A 2D sheet of Sn3GeTe4Se4 was studied in DFT-LDA, where its formation energy equals -0.06 eV/atom. Within r²SCAN+D3(BJ), a 2D sheet of TeSeO6 in C2 (1-layer) is found to have an electron affinity of 6.38 eV. A neutral O vacancy (V(O)) in cubic rhenium(VI) oxide (32 atoms per supercell) was studied in rev-vdW-DF2 (remark: doubtful), where its average DOS within approximately ±0.4 eV of the Fermi level equals 0.331 states/eV per atom. BaPbHf2O6 in I4mm was studied in DFT (PBEsol), where its highest zone-center phonon frequency of the computed cell equals 813.5 1/cm. Within DFT (PBE), an Ag atom occupying a Si lattice site (Ag(Si)) (site 2 of 2) in GeSi3O8 in Immm (1 out of 9) (remark: doubtful) is found to have a total spin magnetic moment of the cell of 0.500 μB and a largest atomic spin magnetic moment of 0.193 μB. Within PBE+D3, a (10-11)-oriented surface of hexagonal lanthanum sesquioxide in P-3m1 (8.9 Å thick film) is found to have an IP of 2.16 eV. Within PBE+D3(BJ), a 2D sheet of Ga3Se2S in Cm (1-layer) is found to have a cleavage energy Ecl of 0.31 J m-2. SiGeN2O in P21 was studied in MACE-MPA-0 (machine-learned potential), where its formation energy equals -1.19 eV/atom.